First-principles data

| Crystal | Symmetry | Case | Method | Remark | Result |
|---|---|---|---|---|---|
| orthorhombic Cu2GeS3 | Imm2 | Zn incorporated on the Cu sublattice, 1 in 10 | HSE06 hybrid DFT | - | density of states within about 0.4 eV of the Fermi energy 0.091 states/eV per atom |
| trigonal HfPt3Se5Te3 | P3m1 | - | r2SCAN+D3(BJ) | - | density of states within about 0.4 eV of the Fermi energy 0.280 states/eV per atom |
| trigonal Ba3ScFe2O9 | P-3m1 | - | PBEsol+U | - | density of states within about 0.4 eV of the Fermi energy 0.552 states/eV per atom; spin polarisation of the electronic states near the Fermi level 22.59 %; maximum atom-resolved spin moment 3.758 Bohr magnetons |
| tetragonal VTaO4 | I-4m2 | Ni incorporated on the vanadium sublattice, 1 in 5 | r2SCAN meta-GGA | - | density of states within about 0.4 eV of the Fermi energy 0.153 states/eV per atom; spin polarisation of the electronic states near the Fermi level 93.27 %; total magnetic moment per cell 9 Bohr magnetons |
| Fe2Pt | Fd-3m | - | OFR2 | - | density of states within about 0.4 eV of the Fermi energy 0.680 states/eV per atom; spin polarisation of the electronic states near the Fermi level -11.33 %; maximum atom-resolved spin moment 2.635 Bohr magnetons |
| trigonal Co2AlSi2 | P-3m1 | Mo incorporated on the Al sublattice, 1 in 6 | r2SCAN meta-GGA | - | density of states within about 0.4 eV of the Fermi energy 0.312 states/eV per atom |
| hexagonal CoFe | P-6m2 | Ti incorporated on the Fe sublattice, 1 in 18 | DFT (PBEsol) | doubtful: it relaxed to a cell whose proportions differ from the given one's by over 8% | density of states within about 0.4 eV of the Fermi energy 1.531 states/eV per atom; spin polarisation of the electronic states near the Fermi level 14.31 %; total magnetic moment per cell 18.86 Bohr magnetons; maximum atom-resolved spin moment 1.812 Bohr magnetons |
| tetragonal La2Pt3Al4Sn | P-4m2 | - | r2SCAN+SOC | - | density of states within about 0.4 eV of the Fermi energy 0.539 states/eV per atom |
| Sn2Ge3 | C2 | - | SOGGA | - | density of states within about 0.4 eV of the Fermi energy 0.065 states/eV per atom |
| rhombohedral Zr6AlO | R-3 | - | DFT (PBEsol) | - | density of states within about 0.4 eV of the Fermi energy 0.932 states/eV per atom |
| orthorhombic Ni6Cu5Al | Immm | Cd incorporated on the Cu sublattice (site 3 of 3), 1 in 15 | r2SCAN meta-GGA | - | density of states within about 0.4 eV of the Fermi energy 0.959 states/eV per atom |
| tetragonal Ti5Se4 | I4/m | Ru incorporated on the Ti sublattice (7-fold site), 1 in 15 | HSEsol | - | density of states within about 0.4 eV of the Fermi energy 0.463 states/eV per atom |